film of VFeSb (110) (F-43m) on Sb₂AsS₂ (20-1) (C2/m) / r2SCAN+rVV10 / interfacial work of separation: 1.33 J m-2 / minimum distance across the interface d_min: 2.17 Å / interface dipole: -0.03 eV
film of chromium aluminum carbide (0001) (P6₃/mmc) on zinc telluride (110) (F-43m) / r2SCAN+rVV10 (remark: this method failed a lab check: work of separation) / interfacial work of separation: 2.25 J m-2
ScAlN₂ (100) (Pmc2₁) [wurtzite (11-20)]/germanium difluoride (101) (P2₁2₁2₁) interface / r2SCAN+rVV10 with HSE06 band edges / valence-band edge of ScAlN₂ above that of GeF₂: 1.97 eV / conduction-band edge of ScAlN₂ above that of GeF₂: 1.04 eV
film of sodium selenide (110) (Fm-3m) on Ba₃As₁₄ (001) (P2₁/c) / r2SCAN+rVV10 / interfacial work of separation: 0.25 J m-2 / minimum distance across the interface d_min: 2.71 Å / interface dipole: -0.87 eV
P63/mmc Co(10-10) on P-3m1 AgScSe2(10-12) / r2SCAN+rVV10 with HSE06 band edges (remark: this method failed a lab check: a barrier's change between two metals on one substrate) / electron injection barrier: 0.60 eV / hole injection barrier: 0.75 eV
WTe2 on WTeS / r2SCAN+rVV10 with HSE06 band edges (remark: this method failed a lab check: barrier for holes) / valence-band edge of WTeS above that of WTe₂: -1.222 eV
magnesium oxide (100) (Fm-3m)/titanium dioxide (100) (P4₂/mnm) interface / HSE06 hybrid DFT (remark: this method missed its lab check) / conduction-band edge of MgO above that of TiO₂: 3.03 eV
CaO₂H₂ (0001) (P-3m1)/Ca₂ZnN₂ (001) (I4/mmm) interface / r2SCAN+rVV10 with HSE06 band edges / valence-band edge of CaO₂H₂ above that of Ca₂ZnN₂: -3.51 eV / conduction-band edge of CaO₂H₂ above that of Ca₂ZnN₂: 1.03 eV